Crystal, Space group, System, Theory, Remark, Result
"native cobalt oxide, modelled as wurtzite CoO(0001) with 5.7 bridging OH/nm²", -, "tricarbonyl(trimethylenemethane)ruthenium adsorbed on a full inhibitor layer of acetic acid (bound by AcOH + OH* → C2H3O2* + H2O; 5.7 per nm²), less one molecule per cell,, cell footprint 1.40 nm², gas pressure set to 10 Pa", transition-state theory on rev-vdW-DF2//r²SCAN+rVV10, not checked against measurements; this method nearly closes the oxide's gap; with estimated vibrations, "log10 of the equilibrium fractional coverage by the intact molecule, ignoring reactions (250 °C) -9.0"
normal spinel magnesium aluminate, -, molybdenum atom occupying a magnesium lattice site, r²SCAN with HSE06 band edges, less sure for a partly filled d or f shell; the host's gap may be too narrow, transition level above valence band (+2/+1) 4.18 eV; transition level below conduction band (+2/+1) 3.00 eV; transition level above valence band (+1/0) 5.02 eV; transition level below conduction band (+1/0) 2.16 eV; transition level above valence band (0/-1) 6.21 eV; transition level below conduction band (0/-1) 0.98 eV
"loss of one H atom from adsorbed NH₂ to the surface, forming NH* and H*, on Si-terminated CoSi₂(111)", -, -, RPBE//rev-vdW-DF2, not checked against measurements, reaction energy (each species adsorbed separately) 0.80 eV
"decomposition SiHI₂* → SiI₂* + H* over Si-terminated PtSi(011), indexed with b < a < c", -, -, RPBE//rev-vdW-DF2, -, activation barrier from the adsorbed reactant 0.81 eV
silicon-I, -, "boron on a lattice site paired with zinc on a lattice site, charge-state-specific ground-state geometry", hybrid DFT (HSE06), the spin is unsure, "relaxation volume (charge 0) -7.2 Å³; slope of the formation energy with tensile biaxial strain in the (001) plane (charge 0, minimum over orientations) 19 meV/%; slope of the formation energy with tensile biaxial strain in the (001) plane (charge 0, maximum over orientations) 74 meV/%; slope of the formation energy with tensile strain under uniaxial stress along [110] (charge 0, minimum over orientations) -22 meV/%; slope of the formation energy with tensile strain under uniaxial stress along [110] (charge 0, maximum over orientations) 40 meV/%"
Zn/Si co-doped rocksalt AlN with 4.17% Zn and 4.17% Si on the cation sites, -, "zero pressure, one Al₄₄Zn₂Si₂N₄₈ SQS", DFT (LDA), the same calculation in r2SCAN+rVV10 missed its lab check, energy relative to the wurtzite phase 254.8 meV per formula unit
diffusion of the interstitial H along the (114)[1-10] symmetric tilt grain boundary in C11b WSi2, -, -, RPBE, not checked against measurements, "migration barrier (along [1-10]) 0.68 eV; migration barrier (along [22-1]) 1.04 eV; migration barrier in the easiest direction minus the bulk's 0.37 eV; migration barrier in the easiest direction minus the bulk's, plus the segregation energy -0.63 eV"
the reaction Ir(CH2CHCH2)(CO)* → Ir(CH2CHCH2)* + CO* on Si-terminated IrSi(011) (axes b < a < c), -, -, optB88-vdW//rev-vdW-DF2, "the same calculation in rev-vdW-DF2 missed its lab check; the barrier may be too low, as DFT didn't follow the whole path", activation barrier from the adsorbed reactant 0.83 eV
the aqueous cleavage of the Si-O bond of SiF3-OSi(OH)F2 (a cluster model of SiO2) by acid hydrolysis with H3O⁺, -, "3 further explicit waters, etchant at 1 mol/L, associative path", LC-ωPBE-D3(BJ)/SMD//B3LYP-D4, "this method missed its lab check; probably too high, as the hydronium must stay beside the bond", "Gibbs energy barrier at 25 °C (largest rise from the reactants or any minimum reached first) 69.0 kJ/mol; log10 of the Eyring rate per bond in s⁻¹ (25 °C, 1 mol/L of etchant) 0.7"
Σ3(552)/(112)[11̄0] asymmetric tilt GB in bcc Mo, -, -, PBEsol + Landauer transport, the same calculation in r2SCAN missed its lab check, specific resistance 0.842 fΩ m²; mean electron reflection probability (incident from the (552) grain) 50.8 %; mean electron reflection probability (incident from the (112) grain) 51.1 %; Landauer conductance per area 0.6055 ×10¹⁵ S/m²
TiN(001)/a-HfO₂/TiN(001) (+5.2 O/nm²), -, Hf atom (bonded to 7 O at 2.09 to 2.23 Å and 1 N at 2.66 Å; 2.6 Å into the amorphous HfO2 from the electrode's outer plane) in a stack, LAK ΔSCF on r²SCAN geometries, "atoms' shifts narrowly missed their lab check; one small model of the interface; the stack has a lower, rebuilt form; the shift's zero is unsure by a few tenths of an eV; the frozen core made Hf's shifts 21% too large in test molecules", core-level Hf 4f binding-energy shift (relative to the mean line 3 to 5.5 Å from the metal in the amorphous HfO2) -0.04 eV
gas-phase dissociative ionization e⁻ + CF3OCF=CF2 → CF2CFO + CF3⁺ + 2 e⁻, -, parent molecule: perfluoro(methyl vinyl ether), ωB97M-V//ωB97X-D3(BJ), -, thermochemical threshold energy at 0 K 11.32 eV
the Σ5 (001) twist grain boundary in bcc Ta, -, -, DFT-PBEsol, not checked against measurements; the cut leaves faces that lie above the crystal's plain ones, work of separation 4.89 J/m²
gaseous Mo(CO)2(NO)⁻, -, anion of: dicarbonyl(nitrosyl)molybdenum, ωB97M-V//ωB97X-D3(BJ), -, ground-state spin multiplicity 1
bare Pnma-NiSi(010) (shortest cell edge along b), -, "O atom (bonded to C and Si, and to Si of the surface) of intact adsorbed SiMe3(OMe), surface coverage 0.89 nm⁻²", PBEsol ΔSCF on r²SCAN+rVV10 geometries, "its lab check passed, but had no case like this; the thin slab distorts; the surface is metastable, as it has a lower form", "core-level O 1s binding energy (from the Fermi level, calibrated to one measured line) 533.85 eV"
wz-GaN with a cation-site Sc concentration of 20.8%, -, "zero pressure, one Ga₃₈Sc₁₀N₄₈ SQS", DFT (r2SCAN), the same calculation in HSE06 missed its lab check, computed band gap (counting any defect levels) 2.80 eV
single N atom inserted into amorphous MoN, -, "in one cell, at the most stable site, with nearby atoms Mo 1.99, Mo 2.12, Mo 2.18, Mo 2.21, Mo 2.26 Å away, without zero-point energy", RPBE on rescaled r²SCAN geometries, not checked against measurements; a learned potential made the glass, "solution energy at the most stable site (per atom, from N2 gas) -0.35 eV"
gas-phase dissociative ionization e⁻ + AlMe2(SiCl3) → AlMe(SiCl3)⁺ + CH3 + 2 e⁻, -, -, CCSD(T)//ωB97X-D3(BJ), not checked against measurements, thermochemical threshold energy at 0 K 10.14 eV
wz-GaN with a cation-site Sc concentration of 4.17%, -, "zero pressure, one Ga₄₆Sc₂N₄₈ SQS", hybrid DFT (HSE06), the same calculation in r2SCAN+rVV10 missed its lab check, optical permittivity perpendicular to c 5.13; optical permittivity along c 5.26
bixbyite indium(III) oxide, "Ia3̄, No. 206", "yttrium atom occupying an indium lattice site, charge +1, spin 1/2, on the In site with 6 O at a mean 2.19 Å, about C2 symmetry, nucleus: In with 6 O at 2.12 to 2.26 Å, 2.26 Å from the atom with the most spin, mean of 2 alike", DD-PBE0 on HSE06 geometries, -, quadrupole coupling eQVzz/h of ¹¹⁵In 167 MHz; net spin on the atom (in its Voronoi cell) -0.004 electrons
α-cristobalite SiO₂(101) with 4.9 Q3 silanols per nm², -, "etch step (*O)2SiF2 + CF2(g) → (*O)SiF2-CF2-*O (CF2 inserting into the Si-O back bond; once the site has reacted with 1 HF), 1.63 nm² slab cell", HSE06-D3(BJ)//r²SCAN+rVV10, not checked against measurements, adsorption energy before reaction (negative if bound) -0.38 eV; reaction energy (from the separated reactants to the product) -0.97 eV
fifth transition state in the aqueous cleavage of the Si-N bond of Si(NH2)2F-NHSiH3 (a cluster model of silicon nitride) by HF, -, "2 further explicit waters, etchant at 1 mol/L, associative path; at this point: Si-N breaks", ωB97M-V/SMD//B3LYP-D4, the vibrations don't confirm a saddle, Si-N Wiberg bond order (bond to the leaving group) 0.07; intrinsic atomic orbital charge on the central Si 1.89 e; intrinsic atomic orbital charge on the leaving N -1.01 e
4H-silicon carbide, -, "carbon-on-silicon antisite defect paired with a nitrogen atom occupying a carbon lattice site, 4H polytype, charge +1, Cs symmetry, atom: the defect's N, with 3 Si as neighbours", DFT (r2SCAN), -, "on-site force constant (stiffest axis, with all other atoms held) 29.1 eV/Å²; on-site force constant (middle axis, with all other atoms held) 28.2 eV/Å²; on-site force constant (softest axis, with all other atoms held) 10.5 eV/Å²"
amorphous indium gallium zinc oxide with an atomic ratio of In:Ga:Zn = 2:1:2, -, "O atom (bonded to 1 In, 1 Ga and 1 Zn; 2.74 Å from the defect) at interstitial H (charge +1; as a hydroxyl; nearest metals Ga at 2.3 Å, Zn at 2.4 Å, Ga at 2.5 Å, Ga at 2.9 Å and In at 3.3 Å)", HSE06 on r²SCAN geometries, such values missed their lab check; a learned potential made the glass; includes a lasting rearrangement of the glass, quadrupole coupling C_Q of ¹⁷O 4.73 MHz